Simulation summary

Compound; Symmetry; Functional; ρa(300 K) [uOhm cm]; Electrical resistivity along the c axis at room temperature [uOhm cm]
tetragonal BaNb4O6; P4/mmm, no. 123; r2SCAN meta-GGA; 25; 27